{"compound": "germanium-I", "system": "complex formed by a substitutional tin dopant and a substitutional phosphorus dopant, at the measured lattice, charge +1, C3v symmetry, local vibrational mode: the 2nd highest of 2", "method": "HSE06", "harmonic wavenumber for a supercell of 64 lattice sites with single-k-point sampling [cm^-1]": 349}
{"compound": "o-ZrO2 (Pca2_1) anion-codoped with N (1.56% of the anion sites) and H (1.56% of the anion sites)", "system": "stress-free Zr32O62NH supercell, uniform polarization switching through the Pbcm phase, oxygen passing through the cation planes", "method": "HSE06 on r2SCAN+rVV10 geometries", "remark": "not checked against measurements", "ferroelectric switching barrier [meV per formula unit]": 160.2}
{"compound": "boundary diffusion of Ti along the Σ13 (431)[-111] symmetric tilt GB in body-centered cubic Mo", "method": "PBEsol", "remark": "the same calculation in r2SCAN missed its lab check", "diffusion barrier of the Ti_MoV_Mo pair along [-111] [eV]": 1.40, "diffusion barrier of the Ti_MoV_Mo pair along [2-57] [eV]": 1.47, "diffusion barrier of the Ti interstitial or interstitialcy along [-111] [eV]": 1.01, "diffusion barrier of the Ti interstitial or interstitialcy along [2-57] [eV]": 1.22}
{"compound": "OSiMe3- and OH-terminated amorphous SiO2 (2.1 and 2.1 per nm², respectively)", "system": "surface Si atom (bonded to O and 2 C, and to O of the adsorbate; 1.9 Å below the adsorbate-free surface's top heavy atom) beside reacted benzaldehyde (turned into C8H9O (with CH3 from the slab, on Si)), coverage 0.69 × 10¹⁴ cm⁻²", "method": "HSE06 ΔSCF on r2SCAN+rVV10 geometries", "remark": "its lab check passed, but had no case like this; one small patch, and a learned potential made the glass; the surface is metastable, as it has a lower form; other products may be lower", "Si 2p3/2 BE (vs. E_vac of the adsorbate-free surface, one-point calibration to experiment) [eV]": 106.52, "Si 2p3/2 binding energy shift relative to the substrate peak [eV]": -1.91}
{"compound": "ordered Hf0.5Zr0.5O2", "space_group": "Pc", "system": "complex formed by a silicon atom occupying a hafnium lattice site and an aluminum atom occupying a hafnium lattice site, polar orthorhombic phase, Hf and Zr in alternate (001) planes, charge -1, atom: Si with 4 O at 1.64 to 1.69 Å, part of the defect", "method": "r²SCAN", "net Bader charge on Si in the ground state [e]": 3.16}
{"compound": "reaction of Hf(CH3O)(OH)3 with H2O to form Hf(OH)4 and CH3OH in the gas phase", "method": "ωB97X-D3(BJ)", "interatomic distance R(Hf-O) of the newly created bond in the first product [Å]": 1.93, "MBO of the newly formed Hf–O bond in product 1": 0.99, "q_Hf (Hirshfeld, product 1) [e]": 0.88, "distance between the newly bonded H and O atoms in the second product [Å]": 0.96, "Mayer bond order between the newly bonded H and O atoms in the second product": 0.98}
{"compound": "a-GaZnO (Ga:Zn = 1:2)", "system": "Zn atom (bonded to 4 O at 1.90 to 2.08 Å), non-defective cell, melt-quench realization 7", "method": "HSE06 on r2SCAN geometries", "remark": "such values missed their lab check; a learned potential made the glass; the sign means little, as η is near 1", "electric quadrupole interaction constant C_Q(⁶⁷Zn) [MHz]": -16.0}
{"compound": "slab model of the orthorhombic Pca21 HfO2 (011) surface (free-standing, 8 cation layers)", "system": "c as the polar axis, negative surface decorated with H⁺ and positive surface with OH⁻, 1 of each per 1×2 cell of area 74 Å²", "method": "PBEsol on r2SCAN+rVV10 geometries", "remark": "not checked against measurements; sensitive to the arrangement of H", "ΔE_vac (P+ surface minus P− surface) [eV]": -0.36}
{"compound": "amorphous 3:1:2 indium-gallium-zinc oxide", "system": "nearest metal to an H on metal at an O vacancy holding one H (charge -1; with two electrons trapped on metals)", "method": "HSE06 on r2SCAN geometries", "remark": "such values missed their lab check; a learned potential made the glass; most sites may ionize in a larger cell; most sites are probably less stable than at charge +1", "mean absolute ⁶⁷Zn quadrupolar coupling constant C_Q over 9 sites where that atom is Zn [MHz]": 20.4, "smallest absolute ⁶⁷Zn quadrupole coupling constant C_Q among 9 sites occupied by Zn [MHz]": 9.6, "largest absolute ⁶⁷Zn NQCC (C_Q) of 9 sites with Zn in that position [MHz]": 27.8, "⁶⁷Zn NQCC (C_Q) magnitude scatter (1σ, N = 9 Zn sites) [MHz]": 6.0, "magnitude of the ⁷¹Ga quadrupole coupling constant C_Q, averaged over 4 sites where the metal is Ga [MHz]": 25.1, "lowest absolute value of e²qQ/h (C_Q) for ⁷¹Ga among 4 such sites occupied by gallium [MHz]": 22.0}
{"compound": "reaction of the OH⁻ anion with NbO(OH)2–ONbO(OH)2 (model compound for Nb2O5) that cleaves the Nb–O linkage in water", "system": "reactants plus 3 explicit H2O, etchant conc. 1 M, hydrolysis route", "method": "ωB97M-V/SMD//B3LYP-D4", "remark": "this method missed its lab check; includes the metal's uptake of water; the metal may hold too few waters; forms with a further bridge, which can be much lower, were left out", "electronic energy change from isolated reactants to the transition state for niobium–oxygen bond cleavage [kJ/mol]": -143.1, "electronic energy of the product complex relative to the isolated reactants [kJ/mol]": -139.6}
{"compound": "amorphous 2:3:1 indium-gallium-zinc oxide", "system": "O atom (bonded to 1 In and 2 Ga; 3.79 Å from the defect) at interstitial H (charge +1; as a hydroxyl; nearest metals Ga at 2.3 Å, Ga at 2.5 Å, Ga at 2.5 Å, Ga at 2.9 Å and Zn at 3.0 Å)", "method": "r²SCAN", "remark": "not checked against measurements; a learned potential made the glass; includes a lasting rearrangement of the glass; without the cell's charged background, about 0.2 eV higher per unit of positive charge; with the core hole its sign may differ", "ΔEB(O 1s, initial state) with respect to the pristine-film O average [eV]": -0.08, "initial-state oxygen 1s core-electron binding energy minus that of the same atom without the defect [eV]": 0.08}
{"compound": "aqueous cleavage of the Si-O bond of Si(OSiH3)(OH)2-OH (a cluster model of SiO2) by OH⁻", "system": "3 extra explicit H2O, [etchant] = 1 M, associative pathway", "method": "DLPNO-CCSD(T)/CBS//B3LYP-D4 plus ωB97M-V/SMD solvation", "remark": "this method missed its lab check; the change with temperature is unreliable", "base-10 logarithm of the per-bond Eyring rate in s⁻¹ at 80 °C and an etchant concentration of 1 mol L⁻¹": 4.3}